We ran r2SCAN+rVV10 on a surface Cu atom (bonded to 8 Cu, and to As of the adsorbate; 0.1 Å above the adsorbate-free surface's top heavy atom) beside intact adsorbed AsH3 on bare Cu(100) (coverage 0.99 per nm²) and found that its shortest bond length Cu-Cu is 2.54 Å, its longest bond length Cu-Cu is 2.55 Å and its bond length Cu-As (to the adsorbate) is 2.37 Å.